Within DFT (LDA), NiSn₂ (Pnma) is found to have a DOS within ~0.4 eV of E_F of 0.495 states/eV per atom.
Within PBEsol+SOC, Cu(Cd) in CdZnGeO₄ (Cmcm) (sublattice concentration 1/4) is found to have a cell spin magnetic moment of 0.997 μB, a highest spin magnetic moment among all atomic sites of 0.607 μB and a max. abs. orbital moment on a single atom of 0.088 μB.
Within DFT-r2SCAN, Cd(Au) in AuCu (Pm3̄m) (sublattice concentration 1/16) is found to have a unit cell dimension a of 3.077 Å, a doped-site bond distance d_avg, averaged over the 8 nearest neighbours of 2.699 Å and a volumetric strain based on volume per atom of 0.307 %.
Neutral In(W) in WInO₄ (Cmmm) (supercell of 24 atoms) was studied in v2-sregTM (remark: doubtful: the average over energy may be far from the value at the Fermi level itself, and can even change the other way), where its DOS within ~0.4 eV of E_F equals 0.175 states/eV per atom.
Within DFT-HSE06, the (110) Pt₂Pd₃Cu surface (P4/mmm) (7.8 Å thick layer) is found to have a DOS within ~0.2 eV of E_F of 0.656 states/eV per atom.
Neutral Vac(Se) (3-fold site) in YVOSe₂ (C2/m) (supercell of 30 atoms) was studied in DFT-r2SCAN, where its average outward displacement of the defect's nearest neighbors equals 0.205 Å and its maximum change in position of a host atom equals 0.242 Å.
Within DFT-HSE06, B(N) (site 1 of 2) in Y₅ZrN₆ (C2/m) (sublattice concentration 1/18) is found to have an energy of substitution of 4.57 eV.
ErCoSi₂ (Cmcm) was studied in DFT-r2SCAN, where its formation energy from the elements equals -0.83 eV atom⁻¹.
the (100) Ga₄AlP₄As surface (I4̄m2) (3.9 Å thick layer) was studied in HSE12, where its calculated E_g (direct) equals 3.026 eV.
Within DFT-HSE06, Ti substituting for Sc in YScIn2N4 (P2/m) (1 in 4) is found to have a calculated largest eigenvalue gap in the neighborhood of the Fermi level of 1.378 eV, a calculated HOMO-LUMO gap of 1.138 eV, a cell spin magnetic moment of 1 μB and a highest spin magnetic moment among all atomic sites of 0.708 μB.
Within DFT (LDA), a nanosheet of WMo₂SSe₅ (Cm) (2-layer stack) (remark: doubtful) is found to have an ionisation energy of 5.66 eV.
SnGeSeS (Pc) was studied in rev-vdW-DF2, where its ΔH_mix relative to SnGeS₂ (P21/c) and SnGeSe₂ (P21/c) equals 6.298 meV per atom.